Computed values

crystal & space group & case & theory & result \\
\hline
In$_5$AlN$_6$ & P3m1 & - & DFT-PBE & unit-cell parameter a 3.504 Å; lattice parameter c 17.11 Å \\
W$_7$Mo & P$\bar{4}$m2 & Zr-for-W substitution (Zr$_\text{W}$) (site 2 of 3), doped with 7.14% zirconium & DFT-PBEsol & unit-cell parameter a 5.071 Å; lattice parameter c 5.035 Å; mean dopant-site bond length (CN = 14) 2.961 Å; per-atom volume change ΔV/V$_0$ 1.599 % \\